Calculated properties

compound, system, method, remark, elastic stiffness C44 [GPa], elastic stiffness C55 [GPa], elastic stiffness C66 [GPa]
ZrO2 (Pca2₁) doped with Sn at 6.25% of the cation sublattice, "biaxially strained (+2%) (001) film, one Zr30Sn2O64 special quasi-random supercell, monodomain state, direction 1 the long axis and direction 3 the polar axis, with P measured from fluorite", DFT-PBEsol, not checked against measurements, 76, 56, 91
polar orthorhombic HfO2 (space group Pca2_1) with 6.25% of the cations replaced by Ba and 6.25% by W, "stress-free, one Hf28Ba2W2O64 SQS, monodomain, 1 = long axis, 3 = polarization direction with fluorite as the nonpolar reference", DFT-HSE06, not checked against measurements, 74, 46, 82
polar orthorhombic Hf0.5Zr0.5O2 (space group Pca2_1) with 3.12% of the cations replaced by Al and 3.12% by P, "stress-free, one Hf15Zr15AlPO64 SQS, monodomain, 1 = long axis, 3 = polarization direction with fluorite as the nonpolar reference", DFT-PBEsol, not checked against measurements, 72, 61, 95
"HfO2:Tb (Pca2₁, 6.25% cation-site substitution, 1.56% of O sites vacant for charge balance)", "stress-free, one Hf30Tb2O63 SQS, monodomain, 1 = long axis, 3 = polarization direction with fluorite as the nonpolar reference", DFT-r2SCAN, not checked against measurements, 90, 80, 120
"Hf0.25Zr0.75O2:La (Pca2₁, 6.25% cation-site substitution, 1.56% of O sites vacant for charge balance)", "stress-free, one Zr23Hf7La2O63 SQS, monodomain, 1 = long axis, 3 = polarization direction with fluorite as the nonpolar reference", DFT (LDA), not checked against measurements, 84, 83, 114
"polar orthorhombic (Pca21) HfO2 with Y on 6.25% of the cation sites and compensating vacancies on 1.56% of the O sites, with the dopants filling adjacent cation planes in turn, normal to the polar phase's b axis", "zero external stress, Hf30Y2O63 periodic cell, one domain, index 1 for the long axis and 3 for the polar axis, pointing along P relative to fluorite", DFT (LDA), not checked against measurements, 91, 89, 129
polar orthorhombic (Pca21) Hf0.5Zr0.5O2 with Ba on 6.25% of the cation sites and compensating vacancies on 3.12% of the O sites, "(111) film at 0% biaxial strain, one quasi-random Hf15Zr15Ba2O62 cell, single domain, axis 1 the long one and 3 along the polarization as counted from fluorite", DFT-PBEsol, not checked against measurements, 81, 74, 98
polar orthorhombic ZrO2 (space group Pca2_1) with 12.5% of the cations replaced by Sc and 6.25% by W, "stress-free, one Zr26Sc4W2O64 SQS, monodomain, 1 = long axis, 3 = polarization direction with fluorite as the nonpolar reference", DFT-PBEsol, not checked against measurements, 78, 73, 108
charge-compensated Y/Si co-doped polar orthorhombic ZrO2 (Pca2_1) with Y on 12.5% and Si on 6.25% of cation sites and vacancies on 3.12% of O sites, "stress-free, one Zr26Y4Si2O62 SQS, monodomain, 1 = long axis, 3 = polarization direction with fluorite as the nonpolar reference", DFT-r2SCAN, not checked against measurements, 55, 56, 83
polar orthorhombic (Pca21) Hf0.5Zr0.5O2 with Y on 6.25% of the cation sites and H on 3.12% of the anion sites, "stress-free, one quasi-random Hf15Zr15Y2O62H2 cell, single domain, axis 1 the long one and 3 along the polarization as counted from fluorite", DFT (LDA), not checked against measurements, 88, 90, 127
polar orthorhombic Hf0.5Zr0.5O2 (space group Pca2_1) with 6.25% of the cations replaced by Al and 6.25% by Ta, "biaxially strained (0%) (001) film, one Hf14Zr14Al2Ta2O64 special quasi-random supercell, monodomain state, direction 1 the long axis and direction 3 the polar axis, with P measured from fluorite", DFT-r2SCAN, not checked against measurements, 86, 68, 114
"Hf0.75Zr0.25O2:Ga (Pca2₁, 12.5% cation-site substitution, 3.12% of O sites vacant for charge balance)", "stress-free, one Hf21Zr7Ga4O62 SQS, monodomain, 1 = long axis, 3 = polarization direction with fluorite as the nonpolar reference", DFT (LDA), not checked against measurements, 71, 62, 87